Simulation summary

* Hf2Si2O5N2 (amorphous), reaction Hf-N + H2O → Hf-OH + H-N of one molecule with one Hf-N bond, at one 2.12 Å bond picked as typical, with the attacked Hf bonded to 3 O and 2 N, and the leaving N to 1 Si and 2 Hf at angles of 99° and 135° to the bond, with the molecule beside it, before it reacts: r2SCAN+rVV10 (remark: a learned potential made the glass) Hf···N separation of the attacked centre and the leaving atom 2.20 Å, separation between the Hf under attack and the incoming molecule's O 2.23 Å, distance d(O–H) between the molecule's O and the H being transferred 0.97 Å, interatomic distance between the departing N and the migrating H 2.89 Å